DFT results

harmonic transition-state theory on rev-vdW-DF2 gives H loss from CHC* to give C2* and H* on the Si-terminated (10$\bar{1}$2) facet of NbSi$_2$ already carrying 11.7 Si adatoms per nm² (1.53 nm² cell) (remark: this method missed its lab check on clean surfaces' barriers; the surface itself rearranges; the layer has a lower arrangement that the search missed; the barrier may be too high, as the path starts above the reactants' lowest state; a lower path, on which other bonds change too, may exist) a log10(k$_1$/s⁻¹), forward step, T = 200 °C of -5.3, a log10(k$_1$/s⁻¹), forward step, T = 300 °C of -1.9 and a log10(k$_1$/s⁻¹), forward step, T = 400 °C of 0.5. r2SCAN meta-GGA predicts that Re at the coincidence boundary between Ru (0001) and trigonal α-quartz SiO$_2$ (0001) terminated by O (most stable site, one solute atom per 0.82 nm², matched at 13:4 surface cells, rotated by 13.9°, SiO2 strained by -0.9% and -0.9%) (remark: an idealized interface, with no sites tried inside the SiO2) has a distance between the rhenium solute and its closest oxygen neighbor of 2.04 Å, a distance between the rhenium solute and its closest ruthenium neighbor of 2.55 Å, a distance between the rhenium solute and its closest silicon neighbor of 2.77 Å, a Bader charge on the Re solute atom of 0.83 e and an atomic volume of the Re solute (Voronoi) of 12.3 Å³. r2SCAN+rVV10 gives a bilayer of SnSSe (Se-Sn-S from the bottom) on GaSe with its upper layer shifted 5/6 of the cell's long diagonal from AbbA AbC stacking (sites lettered from the bottom, anions in capitals, strained to a common lattice, AbbA BcA is at 1/3) (remark: not checked against measurements) an interlayer sliding energy relative to the AbbA BcA registry of 44.28 meV per unit cell, a vertical separation between the closest atomic planes of neighboring layers of 3.634 Å and a ΔV (top vacuum − bottom vacuum) of -334.6 mV. transition-state theory with Eckart tunneling on r2SCAN-D4//ωB97X-D3(BJ) gives gas-phase Ni(acac)2 + NH$_2$ -> Ni(CH$_3$C(O)CHC(CH$_2$)O)(acac) + NH$_3$ (acac: acetylacetonate) (remark: not checked against measurements; a ground state's spin is unsure) a log10(k$_∞$/cm³ molecule⁻¹ s⁻¹) at 100 °C of -14.2, a log10(k$_∞$/cm³ molecule⁻¹ s⁻¹) at 200 °C of -14.2, a log10(k$_∞$/cm³ molecule⁻¹ s⁻¹) at 300 °C of -14.1 and a log10(k$_∞$/cm³ molecule⁻¹ s⁻¹) at 400 °C of -14.0. r2SCAN-D4/SMD//B3LYP-D4 with 12 explicit outer waters gives the aqueous equilibrium [Ce(C2H6O7P2)(H2O)7]²⁺ ⇌ [Ce(C2H6O7P2)(OH)(H2O)5]⁺ + H2O + H⁺ (ligand, in any protonation state: 1-hydroxyethane-1,1-diphosphonate) (remark: the same calculation in ωB97M-V/SMD missed its lab check; the method's mean absolute error on like measurements is 2.6 log units) a negative base-10 logarithm of the acid dissociation constant at 25 °C of 2.6. r2SCAN meta-GGA gives amorphous indium gallium oxide (1:5 In:Ga) with one O replaced by N (remark: a learned potential made the glass; not checked against measurements, and a related check on crystals missed) a standard deviation of the ε(+1/-1) transition level across defect sites of 0.33 eV and a site-to-site standard deviation of the charge transition level ε(+1/-1) relative to the VBM of 0.30 eV. ωB97M-V/SMD//B3LYP-D4 with no outer waters gives the aqueous conversion of [NbO(C2H3O2)(OH)2(H2O)2] (distorted octahedral, singlet, ligand bound by 1 carboxyl O) to [NbO(C2H3O2)(OH)2(H2O)] (octahedral, singlet, ligand bound by 2 carboxyl O) (balanced by liquid water; ligand, in any protonation state: acetate) (remark: not checked against measurements) a standard Gibbs energy change at 25 °C of -8.2 kJ/mol. r2SCAN+rVV10 predicts that the removal of one surface atom as SiH(g) on 4H-SiC(000$\bar{1}$) with one H on each top C atom, after adsorbing 2.0 H per nm² (0.98 nm² cell) (remark: not checked against measurements; a rebuilt layer, which a real surface needn't reach; an upper bound; on the hexagonally stacked one of this polytype's two terraces) has an energy cost of removal at the easiest site found, with any ligands abstracted from the surface of 9.18 eV.